Calculated properties

| Compound | Case | Method | Remark | Lowest resonant phonon-scattering frequency, sharp or broad, from the scattering phase shifts [THz] |
|---|---|---|---|---|
| 4H-SiC | K_C, 4H phase, h site of the C sublattice, +1 charge state, spin moment 2 μB | HSE06 (partly with r2SCAN force constants) + T-matrix | not checked against measurements; the defect's scattering is probably a little low; a charged defect's resonance can depend on the cell's size; leaves out scattering by the defect's spin or reorientation; from a small supercell, whose images affect the defect strongly | 3.9 |